DFT results

According to r2SCAN, the Pd-Au-Zn compound Pd2AuZn4 (I4/mmm) has an unscreened Drude ħω_p of 6.06 eV, a minimum unscreened ħω_p over polarizations of 4.80 eV, a first (lowest) plasmon energy of 11.60 eV, a quasi-static Q_LSPR (−ε1/ε2) at 633 nm of 2.0, a fraction of incident sunlight absorbed by an opaque specimen of 23 % and a VLT (10 nm film) of 45 %.

According to r2SCAN, BaPt2ZnIn (I-4m2) has an unscreened Drude ħω_p of 5.19 eV, a minimum unscreened ħω_p over polarizations of 4.92 eV, a first (lowest) plasmon energy of 11.26 eV, a quasi-static Q_LSPR (−ε1/ε2) at 633 nm of 0.42, a fraction of incident sunlight absorbed by an opaque specimen of 40 % and a VLT (10 nm film) of 38 %.